DD-RSH-CAM run on rhombohedral ZnInGaO4 (indium gallium zinc oxide) (space group R3m, No. 160), Cd_Ga (remark: a lower state may be missing; the carriers may be the host's own; a charge may not be stable; the host's gap may be too wide; this method missed its lab check) finished: (+/0) CTL above the VBM = 0.58 eV, (+/0) CTL below the CBM = 3.88 eV
r2SCAN meta-GGA run on rock-salt magnesia, Li_Mg-V_Mg complex, lowest formation energy configuration for each q (remark: one charge would lose its carrier to a band; not checked against measurements) finished: (0/-) CTL above the VBM = -0.14 eV, pressure coefficient of the energy separation from the VBM up to the (0/-1) level = -16 meV/GPa, ∂(E_CBM − ε(0/-1))/∂P = 78 meV/GPa
HSE06 hybrid DFT run on N on O's site in amorphous In-Ga-Zn oxide (In:Ga:Zn = 1:3:2), at an O site originally bonded to Ga at 1.89 Å, Zn at 1.99 Å, Zn at 1.99 Å, Zn at 2.00 Å (remark: a learned potential made the glass; not checked against measurements, and a related check on crystals missed; one site in one model) finished: (+/-) CTL above the VBM = 1.79 eV
r2SCAN with HSE06 band edges + a polaron self-interaction correction run on zinc-blende aluminum arsenide (space group F-43m, No. 216), Ca_Al (remark: may be too deep; a charge may not be stable; this method missed its lab check) finished: (0/-) CTL above the VBM = 0.63 eV, (0/-) CTL below the CBM = 1.46 eV
r2SCAN+rVV10 run on Cl adatom on a freestanding 2H-MoS2 monolayer (remark: such values missed their lab check) finished: (+/0) CTL above the VBM = 0.28 eV, (+/0) CTL below the CBM = 1.49 eV, absolute (+1/0) transition level (vacuum level = 0) = -5.88 eV, (0/-) CTL above the VBM = 1.18 eV, (0/-) CTL below the CBM = 0.59 eV, absolute (0/-1) transition level (vacuum level = 0) = -4.98 eV
HSE06 hybrid DFT run on monoclinic hafnium dioxide (space group P2_1/c, No. 14), As_O, Wyckoff 4e, neighbour shell 3 × Hf + 1 × O, d_avg = 2.19 Å (remark: an unsure finite-size correction; the host's gap may be too narrow; not checked against measurements) finished: (5+/3+) CTL above the VBM = 1.95 eV, (5+/3+) CTL below the CBM = 3.73 eV
G0W0@r2SCAN + r2SCAN relaxation energies run on GaAl7N8 (space group Cm), Sb on Ga's site, an ordered alloy (remark: a charge may not be stable; the host's gap may be too narrow; not converged with the cell's size; not checked against measurements) finished: (+/0) CTL above the VBM = 3.45 eV, (-/2-) CTL above the VBM = 5.20 eV
HSE06 hybrid DFT run on β-silicon nitride, P_Si-O_i complex, lowest formation energy configuration for each q (remark: not checked against measurements) finished: (0/-) CTL above the VBM = 1.62 eV, pressure coefficient of the energy separation from the VBM up to the (0/-1) level = 0 meV/GPa, ∂(E_CBM − ε(0/-1))/∂P = 14 meV/GPa